Simulation summary

F-terminated Si(100)-(2×1) (one F per dimer atom), etch step F2(g) → F (on a further Si) + F (on the site's neighbour Si and the site's own Sn), with the surface's Si-Sn (the named bond) parted (the first reaction of F2 near the Sn-Si back bond of (*Si)2SnF2; once the site has reacted with 1 F2; Sn in place of the reacting Si atom), 1.18 nm² surface cell
functional: r2SCAN+rVV10
remark: the saddle may be that of another motion
F-F distance at the transition state (a bond that the reaction breaks): 1.41 Å

Si$_{0.5}$Ge$_{0.5}$(100)-(2×1) with its dimer atoms each bearing one F, etch step F2(g) → F (on a further Ge) + F (on a further Si), with the surface's Ge-Si parted (the first reaction of F2 near the Si-Ge back bond of (*Ge)SiF3; once the site has reacted with 2 F2), at a site where one Ge atom starts bonded to Si at 2.36, Ge at 2.43, Ge at 2.44, Ge at 2.45 Å, 1.22 nm² cell
functional: r2SCAN+rVV10
remark: one random arrangement of the alloy; the saddle may be that of another motion
F-F distance at the transition state (a bond that the reaction breaks): 1.40 Å
lower bound on the transition state's imaginary frequency: 48 cm-1